DFT (r2SCAN) predicts that an isolated sheet of Ni2AsSe2 (bilayer, parallel stacking, Se over As) has a near-Fermi-level density of states (DOS, window half-width ≈ 0.2 eV) of 0.469 states/eV per atom.